Calculated properties

crystal	space group	functional	result
grossite monocalcium dialuminate	-	PBE0	calculated E$_{gap}$ 6.56 eV
Pd$_2$HfGa	Fm$\bar{3}$m, #225	MS2	formation energy -0.75 eV/atom